When Al4CuAg3 in P4/mmm, #123 is calculated with HSE06 hybrid DFT, the heat of formation is 0.0 eV per atom. When MoTa3AsP3 in Amm2, #38 is calculated with r2SCAN-L (remark: doubtful: it includes the strain energy of another functional's geometry), the heat of formation is -0.7 eV per atom. When In2Ga2AlAs5 in R3m is calculated with DFT-LDA, the heat of formation is -0.3 eV per atom. We ran BEEF-vdW on LiGeAs in R-3m, #166 and found that its heat of formation is -0.3 eV per atom. When CuCdInS3 in Cm is calculated with SOGGA, the heat of formation is -0.5 eV per atom. When Pt2ZnB in Imma is calculated with HSE06 hybrid DFT, the heat of formation is -0.2 eV per atom. We ran r2SCAN meta-GGA on RbK2PS4 in I-42m, #121 and found that its heat of formation is -1.1 eV per atom. When InCu3 in P63/mmc, #194 is calculated with r2SCAN meta-GGA, the heat of formation is 0.0 eV per atom. We ran PET-OMat-S (machine-learned potential) on Cd4BeSSe4 in Imm2, #44 and found that its heat of formation is -0.6 eV per atom. When ZnLa2O2 in I4/mmm, #139 is calculated with mBEEF, the heat of formation is -2.6 eV per atom. When PtLaP in P-6m2, #187 is calculated with RPA@r2SCAN, the heat of formation is -1.4 eV per atom. When Ti3Ta2N5 in P-6m2, #187 is calculated with r2SCAN+D3(BJ)-ATM, the heat of formation is -1.6 eV per atom. When Rh2HfSc2 in P-3m1, #164 is calculated with r2SCAN meta-GGA, the heat of formation is -0.8 eV per atom. When SnSrBaS4 in Ama2, #40 is calculated with MACE-MPA-0 (machine-learned potential), the heat of formation is -1.4 eV per atom. We ran DFT-LDA on IrLaGe in P-6m2, #187 (remark: doubtful: it includes the strain energy of another functional's geometry) and found that its heat of formation is -0.8 eV per atom. When ZnLiP in P63mc, #186 is calculated with PET-OMat-S (machine-learned potential), the heat of formation is -0.5 eV per atom. When Pt3GeSi2 in Cm, #8 is calculated with vdW-DF-cx, the heat of formation is -0.3 eV per atom. When Al2GaScInN5 in Cm, #8 is calculated with DFT-LDA (remark: doubtful: it includes the strain energy of another functional's geometry), the heat of formation is -1.4 eV per atom. We ran r2SCAN+rVV10 on SrMg5As4 in P-3m1 (remark: doubtful: it includes the strain energy of another functional's geometry) and found that its heat of formation is -1.0 eV per atom. We ran SCAN+rVV10 on YLaO2Te in I4mm, #107 and found that its heat of formation is -3.3 eV per atom. When GaAl3W8 in Immm, #71 is calculated with r2SCAN meta-GGA, the heat of formation is 0.0 eV per atom. When Zn2CdSeTe2 in P3m1, #156 is calculated with r2SCAN meta-GGA, the heat of formation is -0.6 eV per atom. When Pt5TiP in P4/mmm, #123 is calculated with r2SCAN-L, the heat of formation is -0.6 eV per atom. We ran DFT (PBEsol) on MgYB4 in P6/mmm, #191 (superlattice with 1/1 periodicity) and found that its heat of formation is -0.3 eV per atom.